DFT results

Task: estimate the DFT (PBEsol) result for neutral In on the Sb site in double perovskite InSr2SbO6 (supercell size: 40 atoms) (remark: doubtful: the moment doesn't fit the electron count, so bands are partly filled on this k-mesh).
Answer: total spin moment per cell 1.762 μ_B and maximum local spin moment 0.184 μ_B

Q: What does r2SCAN meta-GGA give for the (110) surface of V2MoMn (space group F-43m) (4.2 Å film)?
A: The average DOS within approximately ±0.2 eV of the Fermi level is 1.083 states/eV per atom.

Task: estimate the BEEF-vdW result for a Ta substitutional on Ti (14-fold site) in Ga2Ti6C (space group #189) (1 out of 18).
Answer: average DOS within approximately ±0.4 eV of the Fermi level 0.863 states/eV per atom

Q: What does rev-vdW-DF2 give for a Sn substitutional on P in AuBaP (space group #194) (5.56% Sn substitution)?
A: The average DOS within approximately ±0.4 eV of the Fermi level is 0.190 states/eV per atom.

Task: estimate the r2SCAN meta-GGA result for ordered Sn0.125Ge0.75Si0.125 (space group #6).
Answer: a-axis length 7.055 Å, unit cell dimension b 4.069 Å, unit cell dimension c 7.063 Å and conventional unit cell angle β 109.5 °

Task: estimate the TM result for LaSr2O3 (space group #12).
Answer: calculated bandgap 0.00 eV

Q: What does DFT-LDA give for KC2N5H4O6 (space group #1) (remark: doubtful)?
A: The effective mass of electrons is 4.22 m0.

Task: estimate the r2SCAN+D3(BJ) result for neutral Pd on the Rh site (next to 4 Pd, 6 Rh and 2 Ru) in Pd2Rh5Ru (space group #139) (supercell size: 32 atoms).
Answer: average DOS within approximately ±0.4 eV of the Fermi level 1.230 states/eV per atom